* FePd₈ intermetallic [I4/mmm]: r²SCAN density of states within about 0.4 eV of the Fermi energy 0.841 states/eV per atom, spin polarisation in the vicinity of the Fermi level -29.73 %, largest local magnetic moment (spin contribution) 3.516 μ_B